| formula | system | functional | remark | result |
|---|---|---|---|---|
| wurtzite GaN with Mg on 16.7% of the cation sites and Si on 16.7% of the cation sites | (0001) film at 0% biaxial strain, one quasi-random Ga32Mg8Si8N48 cell, single domain | GGA-PBEsol | not checked against measurements | piezoelectric constant e33 0.90 C/m²; piezoelectric constant e31 -0.45 C/m²; piezoelectric constant e15 -0.30 C/m²; piezoelectric constant e31,f of a clamped film -0.70 C/m² |
| polar orthorhombic (Pca21) ZrO2 with Zn on 3.12% of the cation sites and compensating vacancies on 1.56% of the O sites | (001) film at -2% biaxial strain, one quasi-random Zr31ZnO63 cell, single domain, axis 1 the long one and 3 along the polarization as counted from fluorite | r²SCAN | not checked against measurements; functionals disagree widely | piezoelectric constant e33 -0.68 C/m² |
| polar orthorhombic (Pca21) Hf0.5Zr0.5O2 with Y on 3.12% of the cation sites and Ta on 3.12% of the cation sites | unstressed, one Hf15Zr15YTaO64 special quasi-random structure, single-domain, long axis labelled 1, positive 3 along the polarization relative to the fluorite parent phase | HSE | not checked against measurements | piezoelectric constant e33 -1.38 C/m²; piezoelectric constant e31 -2.07 C/m²; piezoelectric constant e32 -1.60 C/m²; piezoelectric constant e15 -0.33 C/m²; piezoelectric constant e24 0.59 C/m² |
| wz-AlN:Mg,W with 12.5% Mg and 4.17% W as percentages of all cation sites | fully relaxed, single Al40Mg6W2N48 SQS, single domain | r2SCAN+rVV10 | not checked against measurements | piezoelectric constant e33 1.85 C/m²; piezoelectric constant e31 -0.60 C/m²; piezoelectric constant e15 -0.27 C/m²; piezoelectric constant e31,f of a clamped film -1.29 C/m² |
| In-substituted polar orthorhombic ZrO2 with In on 12.5% of cation sites and 3.12% of the O sites vacant to compensate it | unstressed, one Zr28In4O62 special quasi-random structure, single-domain, long axis labelled 1, positive 3 along the polarization relative to the fluorite parent phase | GGA-PBEsol | not checked against measurements | piezoelectric constant e33 -1.31 C/m²; piezoelectric constant e31 -1.39 C/m²; piezoelectric constant e32 -1.45 C/m²; piezoelectric constant e15 -0.14 C/m²; piezoelectric constant e24 0.69 C/m² |
| wz-Al0.67Sc0.33N with a cation-site Ga concentration of 16.7% | (0001)-oriented film at 0% biaxial strain, single Al24Sc16Ga8N48 special quasirandom structure, monodomain | LDA | not checked against measurements | piezoelectric constant e33 2.60 C/m²; piezoelectric constant e31 -0.77 C/m²; piezoelectric constant e15 -0.27 C/m²; piezoelectric constant e31,f of a clamped film -2.56 C/m² |
| polar orthorhombic (Pca21) ZrO2 with Ca on 9.38% of the cation sites and compensating vacancies on 4.69% of the O sites | stress-free, one quasi-random Zr29Ca3O61 cell, single domain, axis 1 the long one and 3 along the polarization as counted from fluorite | GGA-PBEsol | not checked against measurements; the polar phase is strongly distorted; functionals disagree widely | piezoelectric constant e33 -0.77 C/m² |
| wz-Ga0.75Sc0.25N with a cation-site Al concentration of 16.7% | fully relaxed, single Ga28Sc12Al8N48 SQS, single domain | HSE | not checked against measurements | piezoelectric constant e33 1.62 C/m²; piezoelectric constant e31 -0.53 C/m²; piezoelectric constant e15 -0.26 C/m²; piezoelectric constant e31,f of a clamped film -1.26 C/m² |
| wz-AlN:Zn,Ti with 16.7% Zn and 16.7% Ti as percentages of all cation sites | (0001)-oriented film at 0% biaxial strain, single Al32Zn8Ti8N48 special quasirandom structure, monodomain | GGA-PBEsol | not checked against measurements | piezoelectric constant e33 1.70 C/m²; piezoelectric constant e31 -0.58 C/m²; piezoelectric constant e15 -0.26 C/m²; piezoelectric constant e31,f of a clamped film -1.34 C/m² |
| polar orthorhombic (Pca21) ZrO2 with Al on 6.25% of the cation sites and Ta on 6.25% of the cation sites | single-domain (001) epitaxial film at -2% in-plane biaxial strain, single Zr28Al2Ta2O64 SQS, 1 ∥ long axis, 3 ∥ polarization defined relative to the fluorite phase | r2SCAN+rVV10 | not checked against measurements; functionals disagree widely | piezoelectric constant e33 -0.90 C/m² |
| wurtzite Ga0.75Sc0.25N with compensating vacancies on 2.08% of the cation sites and compensating vacancies on 2.08% of the N sites | stress-free, one quasi-random Ga35Sc12N47 cell, single domain | GGA-PBEsol | not checked against measurements | piezoelectric constant e33 1.36 C/m²; piezoelectric constant e31 -0.38 C/m²; piezoelectric constant e15 -0.25 C/m²; piezoelectric constant e31,f of a clamped film -0.94 C/m² |
| Ce-substituted Pca2₁ HfO2, 12.5% of cation sites | single-domain (111) epitaxial film at +2% in-plane biaxial strain, single Hf28Ce4O64 SQS, 1 ∥ long axis, 3 ∥ polarization defined relative to the fluorite phase | GGA-PBEsol | not checked against measurements | piezoelectric constant e33 -1.44 C/m²; piezoelectric constant e31 -2.33 C/m²; piezoelectric constant e32 -1.50 C/m²; piezoelectric constant e15 -0.36 C/m²; piezoelectric constant e24 0.65 C/m² |
| Ca-substituted polar orthorhombic HfO2 with Ca on 3.12% of cation sites and 1.56% of the O sites vacant to compensate it | single-domain (111) epitaxial film at 0% in-plane biaxial strain, single Hf31CaO63 SQS, 1 ∥ long axis, 3 ∥ polarization defined relative to the fluorite phase | r2SCAN+rVV10 | not checked against measurements | piezoelectric constant e33 -1.30 C/m²; piezoelectric constant e31 -1.36 C/m²; piezoelectric constant e32 -1.43 C/m²; piezoelectric constant e15 -0.20 C/m²; piezoelectric constant e24 0.58 C/m² |
| wz-GaN:Zn,Mo with 12.5% Zn and 4.17% Mo as percentages of all cation sites | fully relaxed, single Ga40Zn6Mo2N48 SQS, single domain | r²SCAN | not checked against measurements | piezoelectric constant e33 0.72 C/m²; piezoelectric constant e31 -0.38 C/m²; piezoelectric constant e15 -0.22 C/m²; piezoelectric constant e31,f of a clamped film -0.58 C/m² |
| hexagonal wurtzite Al0.75Sc0.25N having Ca on 6.25% of its cation sites and compensating vacancies on 2.08% of its N sites | fully relaxed, single Al33Sc12Ca3N47 SQS, single domain | r2SCAN+rVV10 | not checked against measurements | piezoelectric constant e33 2.57 C/m²; piezoelectric constant e31 -0.61 C/m²; piezoelectric constant e15 -0.33 C/m²; piezoelectric constant e31,f of a clamped film -2.02 C/m² |
| wz-Al0.75Sc0.25N with a cation-site Y concentration of 16.7% | (0001)-oriented film at +3% biaxial strain, single Al28Sc12Y8N48 special quasirandom structure, monodomain | LDA | not checked against measurements | piezoelectric constant e33 4.12 C/m²; piezoelectric constant e31 -0.86 C/m²; piezoelectric constant e15 -0.13 C/m²; piezoelectric constant e31,f of a clamped film -5.16 C/m² |
| polar orthorhombic (Pca21) ZrO2 with In on 6.25% of the cation sites and compensating vacancies on 1.56% of the O sites | (001) film at +2% biaxial strain, one quasi-random Zr30In2O63 cell, single domain, axis 1 the long one and 3 along the polarization as counted from fluorite | LDA | not checked against measurements | piezoelectric constant e33 -2.02 C/m²; piezoelectric constant e31 -1.99 C/m²; piezoelectric constant e32 -1.66 C/m²; piezoelectric constant e15 -0.31 C/m²; piezoelectric constant e24 0.60 C/m² |
| wurtzite AlN with Ge on 18.8% of the cation sites and compensating vacancies on 6.25% of the cation sites | stress-free, one quasi-random Al36Ge9N48 cell, single domain | r²SCAN | not checked against measurements | piezoelectric constant e33 1.41 C/m²; piezoelectric constant e31 -0.57 C/m²; piezoelectric constant e15 -0.29 C/m²; piezoelectric constant e31,f of a clamped film -0.96 C/m² |
| Pca2₁ ZrO2 with an uncompensated oxygen-vacancy concentration of 1.56% of the O sublattice | Zr32O63 cell, single-domain (111) film at +2% equibiaxial strain, index 1 for the long axis and 3 for the direction of polarization with respect to fluorite | GGA-PBEsol | not checked against measurements | piezoelectric constant e33 -1.70 C/m²; piezoelectric constant e31 -2.21 C/m²; piezoelectric constant e32 -1.99 C/m²; piezoelectric constant e15 -0.37 C/m²; piezoelectric constant e24 0.81 C/m² |
| wz-GaN:Zn,Sn with 16.7% Zn and 16.7% Sn as percentages of all cation sites | fully relaxed, single Ga32Zn8Sn8N48 SQS, single domain | LDA | not checked against measurements; the gap is narrow, which makes responses unsure | piezoelectric constant e33 0.97 C/m²; piezoelectric constant e31 -0.52 C/m²; piezoelectric constant e15 -0.35 C/m²; piezoelectric constant e31,f of a clamped film -0.80 C/m² |
| Sc-substituted polar orthorhombic HfO2 with Sc on 6.25% of cation sites and 1.56% of the O sites vacant to compensate it | single-domain (001) epitaxial film at -1% in-plane biaxial strain, single Hf30Sc2O63 SQS, 1 ∥ long axis, 3 ∥ polarization defined relative to the fluorite phase | LDA | not checked against measurements | piezoelectric constant e33 -1.07 C/m²; piezoelectric constant e31 -0.78 C/m²; piezoelectric constant e32 -1.28 C/m²; piezoelectric constant e15 -0.04 C/m²; piezoelectric constant e24 0.76 C/m² |
| wz-AlN:Li,P with 12.5% Li and 12.5% P as percentages of all cation sites | fully relaxed, single Al36Li6P6N48 SQS, single domain | LDA | not checked against measurements | piezoelectric constant e33 1.84 C/m²; piezoelectric constant e31 -0.70 C/m²; piezoelectric constant e15 -0.41 C/m²; piezoelectric constant e31,f of a clamped film -1.49 C/m² |
| oxygen-deficient wurtzite Zn0.67Mg0.33O (2.08% of O sites vacant, no charge compensation) | fully relaxed, single Zn32Mg16O47 SQS, single domain | r2SCAN+rVV10 | not checked against measurements | piezoelectric constant e33 1.40 C/m²; piezoelectric constant e31 -0.63 C/m²; piezoelectric constant e15 -0.45 C/m²; piezoelectric constant e31,f of a clamped film -1.39 C/m² |
| Pca21-phase ZrO2 doped with 6.25% La and 6.25% Y (cation-site basis) and containing 3.12% compensating O vacancies (O-site basis) | unstressed, one Zr28La2Y2O62 special quasi-random structure, single-domain, long axis labelled 1, positive 3 along the polarization relative to the fluorite parent phase | GGA-PBEsol | not checked against measurements; the polar phase is strongly distorted; functionals disagree widely | piezoelectric constant e33 0.11 C/m² |
| Al-substituted polar orthorhombic HfO2 with Al on 6.25% of cation sites and 1.56% of the O sites vacant to compensate it | single-domain (111) epitaxial film at +1% in-plane biaxial strain, single Hf30Al2O63 SQS, 1 ∥ long axis, 3 ∥ polarization defined relative to the fluorite phase | r2SCAN+rVV10 | not checked against measurements | piezoelectric constant e33 -1.34 C/m²; piezoelectric constant e31 -2.23 C/m²; piezoelectric constant e32 -1.65 C/m²; piezoelectric constant e15 -0.41 C/m²; piezoelectric constant e24 0.78 C/m² |
| Mg-substituted polar orthorhombic Hf0.5Zr0.5O2 with Mg on 3.12% of cation sites and 1.56% of the O sites vacant to compensate it | single-domain (001) epitaxial film at 0% in-plane biaxial strain, single Zr16Hf15MgO63 SQS, 1 ∥ long axis, 3 ∥ polarization defined relative to the fluorite phase | r2SCAN+rVV10 | not checked against measurements | piezoelectric constant e33 -1.34 C/m²; piezoelectric constant e31 -1.40 C/m²; piezoelectric constant e32 -1.58 C/m²; piezoelectric constant e15 -0.22 C/m²; piezoelectric constant e24 0.67 C/m² |
| wz-AlN with a cation-site Gd concentration of 16.7% | (0001)-oriented film at -3% biaxial strain, single Al40Gd8N48 special quasirandom structure, monodomain | GGA-PBEsol | not checked against measurements | piezoelectric constant e33 1.06 C/m²; piezoelectric constant e31 -0.78 C/m²; piezoelectric constant e15 -0.67 C/m²; piezoelectric constant e31,f of a clamped film -1.17 C/m² |
| hexagonal wurtzite AlN having Zn on 6.25% of its cation sites and compensating vacancies on 2.08% of its N sites | fully relaxed, single Al45Zn3N47 SQS, single domain | HSE | not checked against measurements | piezoelectric constant e33 1.56 C/m²; piezoelectric constant e31 -0.55 C/m²; piezoelectric constant e15 -0.32 C/m²; piezoelectric constant e31,f of a clamped film -1.03 C/m² |
| Pca21-phase HfO2 doped with 6.25% La and 6.25% Al (cation-site basis) and containing 3.12% compensating O vacancies (O-site basis) | unstressed, one Hf28La2Al2O62 special quasi-random structure, single-domain, long axis labelled 1, positive 3 along the polarization relative to the fluorite parent phase | r2SCAN+rVV10 | not checked against measurements; the polar phase is strongly distorted | piezoelectric constant e33 -1.52 C/m²; piezoelectric constant e31 -1.10 C/m²; piezoelectric constant e32 -1.73 C/m²; piezoelectric constant e15 -0.15 C/m²; piezoelectric constant e24 0.73 C/m² |
| wz-GaN with a cation-site Y concentration of 8.33% | (0001)-oriented film at -1% biaxial strain, single Ga44Y4N48 special quasirandom structure, monodomain | r2SCAN+rVV10 | not checked against measurements | piezoelectric constant e33 0.96 C/m²; piezoelectric constant e31 -0.60 C/m²; piezoelectric constant e15 -0.39 C/m²; piezoelectric constant e31,f of a clamped film -0.91 C/m² |
| Ce-substituted Pca2₁ Hf0.5Zr0.5O2, 12.5% of cation sites | single-domain (001) epitaxial film at -2% in-plane biaxial strain, single Hf14Zr14Ce4O64 SQS, 1 ∥ long axis, 3 ∥ polarization defined relative to the fluorite phase | GGA-PBEsol | not checked against measurements | piezoelectric constant e33 -0.85 C/m²; piezoelectric constant e31 -0.55 C/m²; piezoelectric constant e32 -1.47 C/m²; piezoelectric constant e15 0.07 C/m²; piezoelectric constant e24 0.85 C/m² |
| wurtzite AlN with Mg on 12.5% of the cation sites and Ti on 12.5% of the cation sites | stress-free, one quasi-random Al36Mg6Ti6N48 cell, single domain | HSE | not checked against measurements | piezoelectric constant e33 1.93 C/m²; piezoelectric constant e31 -0.59 C/m²; piezoelectric constant e15 -0.23 C/m²; piezoelectric constant e31,f of a clamped film -1.44 C/m² |